First-principles data

r2SCAN run on bixbyite In2O3 [Ia-3], Zn–Mo defect pair (Zn_In–Mo_In), in its lowest form at each charge (remark: not checked against measurements) finished: lowest principal value of the elastic dipole (positive if it expands the crystal) (charge +2, Fermi level at the valence band top) = -6.9 eV, middle principal value of the elastic dipole (positive if it expands the crystal) (charge +2, Fermi level at the valence band top) = -4.9 eV, highest principal value of the elastic dipole (positive if it expands the crystal) (charge +2, Fermi level at the valence band top) = -2.1 eV
HSE06 run on h-BN [P63/mmc], Al on B's site, at the measured lattice, charge -1, spin 1/2, about Cs symmetry, nucleus: B with 3 N at 1.49 to 1.50 Å, with the most spin (remark: this charge is never the stable one) finished: quadrupole coupling eQVzz/h of ¹¹B = 1.44 MHz, field-gradient asymmetry η = 0.20, net spin on the atom (in its Voronoi cell) = 0.329 electrons, net s spin on the atom (in its PAW sphere) = 0.016 electrons, net p spin on the atom (in its PAW sphere) = 0.139 electrons
HSE06 run on GaP, vacancy–Si defect pair (V_Ga–Si_Ga), charge -1, spin 1/2, about C1 symmetry, nucleus: P with 3 Ga at 2.35 Å, with the most spin (remark: the isotropic part lacks core polarization) finished: isotropic ³¹P hyperfine coupling a = 495 MHz, axial ³¹P hyperfine coupling b (A∥ = a + 2b) = 209 MHz
harmonic transition-state theory on rev-vdW-DF2 run on CH3OH* → CH3O* + H* on Ru(10-15) precovered with 8.9 CO/nm², 1.35 nm² cell (remark: this method missed its lab check on clean surfaces' barriers; the layer rearranges into a higher form than its reference, and a lower one may exist; the search may have missed a lower arrangement of the layer; any barrier to entering the layer is left out) finished: log10 of the reaction probability per collision from the gas (300 °C, if the layer doesn't block it) = -0.3
HSE06 run on an As vacancy with added F near the interface of Al2O3 on As-terminated In0.5Ga0.5As(001), 1.1 Å into the In0.5Ga0.5As from interface 1, the upper As-terminated (001) face of In0.5Ga0.5As against Al2O3 (remark: one site in one model; not checked against measurements) finished: binding energy (positive if bound) relative to a free F atom (charge +2 before and after) = 5.95 eV, binding energy (positive if bound) relative to a free F atom (charge +1 before and after) = 5.02 eV, binding energy (positive if bound) relative to a free F atom (charge 0 before and after) = 5.67 eV, binding energy (positive if bound) relative to a free F atom (Fermi level at the VBM of In0.5Ga0.5As) = 5.41 eV, binding energy (positive if bound) relative to a free F atom (Fermi level at mid-gap of In0.5Ga0.5As) = 5.49 eV, binding energy (positive if bound) relative to a free F atom (Fermi level at the CBM of In0.5Ga0.5As) = 5.25 eV
r2SCAN run on additional B atom in a-Al60Ti40, in one cell, at the highest saddle of the easiest endless path, with nearby atoms Ti 2.08, Al 2.10, Al 2.13, Ti 2.14, Ti 2.14 Å away (remark: a learned potential made the glass; no mode is imaginary here, as the unstable one also moves the host) finished: vibrational frequency of B in the fixed host (lowest of three modes) = 313 cm⁻¹, vibrational frequency of B in the fixed host (middle of three modes) = 576 cm⁻¹, vibrational frequency of B in the fixed host (highest of three modes) = 626 cm⁻¹
r2SCAN run on wurtzite-structure GaN containing 25 at.% beryllium and 25 at.% zirconium relative to total cations, stress-free, one quasi-random Ga24Be12Zr12N48 cell, single domain (remark: the same calculation in r2SCAN+rVV10 missed its lab check) finished: piezoelectric constant d33 = 9.9 pm/V, piezoelectric constant d31 = -3.5 pm/V, piezoelectric constant d15 = -0.5 pm/V, piezoelectric constant d33,f of a clamped film (along c) = 6.84 pm/V
RPBE//r²SCAN+rVV10 run on initially clean Rh(111) after adsorption of 5.4 I atoms per nm², removal of one surface atom as Rh(g), 0.75 nm² cell (remark: not checked against measurements; an upper bound; r2SCAN+rVV10's magnetism here may be an artefact) finished: removal energy (at the easiest site found, with any ligands taken from the surface) = 5.69 eV
optB88-vdW//rev-vdW-DF2 run on reaction Si2H6* → 2 SiH3* on Si-terminated IrSi(011) (axes b < a < c) precovered with 4.4 PF3 per nm², 1.57 nm² cell (remark: the same calculation in rev-vdW-DF2 missed its lab check on clean surfaces' barriers; an adsorbed state may be short-lived; only an estimate, as no saddle converged; further bonds break past the saddle) finished: reverse activation barrier from the separately adsorbed products = 2.04 eV
r²SCAN+rVV10 run on a single Ga adatom on monolayer MoS2 (remark: this method missed its lab check on metal adatoms; may depend on the cell and k-mesh) finished: adsorption energy from the free atom (negative if bound) = -1.368 eV
r²SCAN molecular dynamics run on (0001) face of α-quartz SiO2 bearing 9.7 geminal Si–OH per nm², after 5.6 HF per nm² were added, one impact of a neutral 25 eV Ar atom, incident along the normal, aimed at a point 0.1 Å from the highest Si atom, on a line that passes 0.63 Å from O 3.1 Å above the top and 0.63 Å from H 2.6 Å above the top, slab at 0 K (remark: not checked against measurements; a longer run might end differently; one trajectory, not a mean) finished: number of the slab's bonds left broken (between the atoms that remain, after relaxing) = 3, number of new bonds in the slab (between the atoms that remain, after relaxing) = 3
r²SCAN on r²SCAN+rVV10 geometries run on amorphous La2Hf2O7, reaction La-O + NH3 → La-NH2 + H-O of one molecule with one La-O bond, lowest found in a search over such bonds (remark: the same calculation in r2SCAN+rVV10 missed its lab check on reaction energies; a learned potential made the glass; the search is unsure in glasses with a metal; the energy may include a settling of the glass) finished: reaction energy (from the free gas and the empty glass, negative if favourable) = 0.13 eV
r2SCAN run on Si-site Pt complexed with H in the vicinity of the Si(001)–SiO2 interface, 3.6 Å into the Si from interface 1 (remark: one site in one model; not checked against measurements) finished: passivation reaction energy (negative if exothermic) exchanging atoms with H2 molecules (Fermi level at mid-gap of Si) = 0.03 eV
rev-vdW-DF2 run on H2* → 2 H* on Al/Ir-terminated IrAl(110) at 4.9 I nm⁻² precoverage, 1.02 nm² cell (remark: this method missed its lab check on clean surfaces' barriers; the clean surface's value is doubtful; it binds differently on the clean surface) finished: energy of the transition state less that on the clean surface, both relative to the gas = 0.95 eV
rev-vdW-DF2//r²SCAN+rVV10 run on H-terminated Si(100)-(2×1) with one H per dimer atom, reaction Si-H* + Co(iPr-amd)2 → Si-Co(iPr-amd)* + HiPr-amd (ligand exchange on a hydrogen-ended surface; iPr-amd = N,N'-diisopropylacetamidinato), 1.18 nm² cell (remark: not checked against measurements) finished: desorption energy of the gaseous product = 1.38 eV
HSE06 run on regular Si atom (as a self-trapping site) near the interface of amorphous HfO2 on amorphous SiO2, 2.9 Å into the amorphous SiO2 from interface 1, at a site bonded to 4 O (remark: one site in one model; one charge is only metastable; a nearby site is lower; not converged with the cell's size; this method missed its lab check) finished: transition level above valence band of amorphous SiO2 (-1/-2) = 6.48 eV, transition level below conduction band of amorphous SiO2 (-1/-2) = 0.99 eV
HISS + transition-state theory with r²SCAN prefactors run on F interstitial in low-density amorphous InGaZnO4 (4.75 g/cm³), mean over sites (remark: a learned potential made the glass; not checked against measurements; a lower hop is often missed; one hop doesn't show how mobile it is; leaves out hops that are too fast for the theory, which lowers the mean) finished: log10 of the lowest-barrier hop's rate per second (charge -1, F moves to another place, at 100 °C) = -0.2, log10 of the lowest-barrier hop's rate per second (charge -1, F moves to another place, at 250 °C) = 3.5, log10 of the lowest-barrier hop's rate per second (charge -1, F moves to another place, at 400 °C) = 5.6
r²SCAN+rVV10//rev-vdW-DF2 run on CH3 adsorbed on the Si-terminated C54-TiSi2(111) surface precovered with 8.8 Si atoms/nm², 1.36 nm² cell (remark: the same calculation in rev-vdW-DF2 missed its lab check on clean surfaces) finished: adsorption energy (negative if bound) = -2.51 eV, change in adsorption energy from the clean surface (positive if weaker) = -0.43 eV
r2SCAN run on NiSi [Pnma], P interstitial (P_i), another low site, P takes a site of Si and pushes that atom out, P next to 5 Ni and 2 Si, one Si atom moved from its own site to a site of Ni, host Ni displaced off the lattice sites, 0.29 Å from the nearest ideal Si site finished: Bader charge of P = -0.48 e, Bader volume of P = 14.2 Å³
r²SCAN on r²SCAN+rVV10 geometries run on bare MgO(100), Si atom (in Cl3Si; bonded to 3 Cl, and to O of the surface) of the adsorbed product of the step Si2Cl6 → SiCl3* + SiCl3* (SiCl3 = trichlorosilyl), coverage 0.71 per nm² (remark: the product may have lower forms) finished: Bader charge of Si (ground state) = 2.97 e, Bader charge of Si (with the core hole, counting its charge) = 2.56 e, adsorbate's gain of Bader electrons with the core hole (which overstates the charge transfer) = 0.30
ωB97X-D3(BJ) run on gas-phase abstraction Rh(EtCp)(cod) + H → Rh(cyclo[CH2CH2CHCHCH2CHCHCH])(EtCp) + H2, cod: 1,5-cyclooctadiene finished: C-H distance (reacting bond in the first reactant) = 1.10 Å, C-H Mayer bond order (reacting bond in the first reactant) = 0.93, Hirshfeld charge on the Rh in the first reactant = 0.35 e, Hirshfeld charge on the C at the reaction site in the first reactant = -0.08 e
HSE06 on r²SCAN geometries run on amorphous gallium-zinc oxide (5:1 Ga:Zn), O atom (bonded to 3 Ga; 2.68 Å from the defect) at interstitial H (charge -1; as H on metal; nearest metals Zn at 1.6 Å, Ga at 1.8 Å, Ga at 2.7 Å, Ga at 2.8 Å and Ga at 2.8 Å) (remark: such values missed their lab check; a learned potential made the glass; usually not the lowest form at this charge) finished: quadrupole coupling C_Q of ¹⁷O = 5.85 MHz
DLPNO-CCSD(T)/CBS//B3LYP-D4 plus ωB97M-V/SMD solvation run on the aqueous cleavage of the Si-H bond of SiH(SiH3)F-H (a cluster model of silicon) by F⁻, 3 further explicit waters, etchant at 1 mol/L, associative path (remark: this method missed its lab check) finished: Gibbs energy barrier at 25 °C (largest rise from the reactants or any minimum reached first) = 98.9 kJ/mol, log10 of the Eyring rate per bond in s⁻¹ (25 °C, 1 mol/L of etchant) = -4.5
r2SCAN run on amorphous gallium-zinc oxide (1:5 Ga:Zn), O atom (bonded to 4 Zn at 1.84 to 2.09 Å), defect-free, quenched sample 5 (remark: such values missed their lab check; a learned potential made the glass) finished: quadrupole coupling C_Q of ¹⁷O = 0.93 MHz, field-gradient asymmetry η = 0.76
HSE06 ΔSCF on r²SCAN+rVV10 geometries run on wurtzite ZnO(10-10) face after fluorination to 11.9 F atoms per nm², Zr atom (in Cl3Zr; bonded to 3 Cl, and to 2 F and O of the surface) of reacted ZrCl4 (split into Cl3F2Zr (with F2 from the slab, on O and Zn) and Cl (on Zn)), coverage 0.75 per nm² (remark: its lab check passed, but had no case like this; the surface is metastable, as it has a lower form; its calibration, in a metal, may not carry over; other products may be lower; less sure, as electrons probably drifted into a level that the hole pulls down; less sure for a transition metal in a compound) finished: core-level Zr 3d5/2 binding energy (from the vacuum level of the adsorbate-free surface, calibrated to one measured line) = 189.70 eV
HSE06 run on polar orthorhombic (Pca21) Hf0.5Zr0.5O2 with Tb on 6.25% of the cation sites and compensating vacancies on 1.56% of the O sites, stress-free, one quasi-random Hf15Zr15Tb2O63 cell (remark: not checked against measurements) finished: Hill bulk modulus = 206 GPa, Hill shear modulus = 103 GPa
r²SCAN + transition-state theory with r²SCAN vibrations run on Al6Re [Cmcm], 0.2 at.% excess Re (remark: this method missed its lab check on diffusion in compounds; a lower path may exist) finished: Arrhenius activation energy at 300 °C of the net-transport (not tracer) diffusivity of whole formula units (along c) = 2.75 eV, log10 of the net-transport (not tracer) diffusivity of whole formula units in cm²/s at 100 °C (along c) = -38.0, log10 of the net-transport (not tracer) diffusivity of whole formula units in cm²/s at 300 °C (along c) = -25.1, log10 of the net-transport (not tracer) diffusivity of whole formula units in cm²/s at 400 °C (along c) = -21.5, prefactor of the net-transport (not tracer) diffusivity of whole formula units (along c) = 0.1 cm²/s, activation volume of the net-transport (not tracer) diffusivity of whole formula units (along c) = -0.39 atomic volumes
PBEsol run on rock salt Zn0.67Mg0.33O with Ca on 8.33% of the cation sites, stress-free, one quasi-random Zn28Mg16Ca4O48 cell (remark: the same calculation in r2SCAN+rVV10 missed its lab check) finished: energy relative to the wurtzite phase = 33.7 meV per formula unit
HSE06 on r²SCAN geometries run on amorphous indium-zinc oxide (2:1 In:Zn), Zn atom (bonded to 4 O; 3.39 Å from the defect) at an O vacancy holding one H (charge -1; as H on metal; the missing O was bonded to 4 In; nearest metals In at 1.7 Å, In at 2.4 Å, In at 2.5 Å, In at 2.5 Å and Zn at 2.8 Å) (remark: such values missed their lab check; a learned potential made the glass; it may ionize in a larger cell; metals trap two of the electrons, and in HSE06 such forms are almost never as stable as charge +1; includes a lasting rearrangement of the glass; the sign means little, as η is near 1) finished: quadrupole coupling C_Q of ⁶⁷Zn = 10.5 MHz
PBEsol run on W at the Σ7 (321)[-111] symmetric tilt grain boundary in fcc Cu, one solute atom per 0.96 nm² (remark: only its sign in r2SCAN was checked against measurements) finished: Rice-Wang change in the work of separation per solute atom (negative if embrittling) (solute at its most stable site on either fracture surface) = 0.07 eV
optB88-vdW on rev-vdW-DF2 geometries run on bare Ag(111), ordered monolayer of the carboxylic acid C12H24O2 (R-COOH → RCOO* + ½ H2, R = undecyl), 5.56 molecules per nm², 2 per cell (remark: not checked against measurements) finished: reaction energy per molecule (from the uncoated surface and the gas, negative if favourable) = -1.65 eV
RPBE//rev-vdW-DF2 run on elementary step Al(CH3)2Cl* → Al(CH3)2* + Cl* on the Al/Cu-terminated θ-CuAl2(101) surface (remark: this method puts whole depositions too far uphill) finished: reaction energy (each species adsorbed separately) = 0.06 eV